Simulation summary

ScF3 in Pm-3m by r²SCAN -> E_f -4.26 eV per atom; vs experiment: formation enthalpy = -389.4 kcal/mol, or -4.222 eV/atom (298 K)
AcSiBO5 in P3121 by r²SCAN -> 6d orbital population per Ac atom (occupied states) 1.0, VBM-referenced center of mass of the occupied Ac 6d partial DOS -2.84 eV, 5f orbital population per Ac atom (occupied states) 0.4, VBM-referenced center of mass of the occupied Ac 5f partial DOS -2.28 eV, 3p orbital population per Si atom (occupied states) 0.9, VBM-referenced center of mass of the occupied Si 3p partial DOS -4.20 eV